Within r2SCAN+rVV10, β-lead phosphate is found to have a bulk modulus of 84 GPa. In experiments on it, the bulk modulus is 43.93 GPa (trigonal high-pressure phase, 298 K, fit to data at 1.8-6 GPa, extrapolated to zero pressure, compression). Within r²SCAN, Sc4GeSe3 (I4/mmm) is found to have a bulk modulus of 85 GPa. Li12Mo5O17 (P-1) was studied in r2SCAN+U, where its bulk modulus equals 103 GPa. Zn2PdO4 (P4122) was studied in r²SCAN, where its bulk modulus equals 177 GPa. Within r²SCAN, monoclinic NiNbTaP (P21/m) is found to have a bulk modulus of 237 GPa. Within r²SCAN, orthorhombic InAu (Cmcm) is found to have a bulk modulus of 83 GPa. trigonal AlCoFe7Nb3 (P3m1) was studied in r²SCAN, where its bulk modulus equals 174 GPa. Within r²SCAN, tetragonal Zn3Cu2V (P4/mmm) is found to have a bulk modulus of 129 GPa. rhombohedral Ir3NiB3 (R-3) was studied in r²SCAN, where its bulk modulus equals 258 GPa. Within r²SCAN, monoclinic Au8Mg3 (C2/m) is found to have a bulk modulus of 123 GPa. Within r²SCAN, triclinic Cu6Rh2Ni (P-1) is found to have a bulk modulus of 189 GPa. Within r²SCAN, orthorhombic cesium monofluorophosphate (Pnma) is found to have a bulk modulus of 26 GPa. triclinic barium pyrovanadate (P-1) was studied in r²SCAN, where its bulk modulus equals 47 GPa. tetragonal RhLaGeSi2 (I4mm) was studied in r²SCAN, where its bulk modulus equals 115 GPa. Within r²SCAN, Ta6FeGa (Pm-3) is found to have a bulk modulus of 192 GPa. Within r²SCAN, monoclinic Co2SbTe3 (Pm) is found to have a bulk modulus of 87 GPa. LiP7 (I41/acd) was studied in r²SCAN, where its bulk modulus equals 22 GPa. Within r²SCAN, Hf2AlC (R-3m) is found to have a bulk modulus of 140 GPa. CsLi2Cl3 (Pbcn) was studied in r2SCAN+rVV10, where its bulk modulus equals 21 GPa. monoclinic Bi2In2Mg (Cm) was studied in r2SCAN+rVV10, where its bulk modulus equals 30 GPa. Within r²SCAN, ScMgTi (P4/nmm) is found to have a bulk modulus of 57 GPa. Within r²SCAN, orthorhombic PdMgBa6 (Amm2) is found to have a bulk modulus of 10 GPa. Within r²SCAN, Ca2Ir2GaGe3 (Cm) is found to have a bulk modulus of 75 GPa. Within r²SCAN, monoclinic Pd2Mn (C2/m) is found to have a bulk modulus of 152 GPa.